{"formula": "gas-phase dissociation Ru(acac) → Ru + acac", "case": "acac: acetylacetonato", "xc": "ωB97M-V//ωB97X-D3(BJ)", "remark": "not checked against measurements; a ground state's spin is unsure; an atom's spin-orbit lowering may be too small", "bond dissociation energy at 0 K [eV]": 3.47}